Simulation summary

The band of the bend of OH bonded to Si (mixed with the Si-O stretch of OH bonded to Si; motion of the slab's own bonds; 3 modes per cell) at the reacting site before the step O-H* + Hf(OiPr)4 → O-Hf(OiPr)3* + iPrOH on α-cristobalite SiO2(101) slab bearing 4.9 single silanols (≡Si-OH) per square nanometer of surface (1.6 nm² cell) was studied in r2SCAN+rVV10 (remark: not checked against measurements), where its infrared intensity (per cell, field normal to the surface) equals 6.5 km/mol.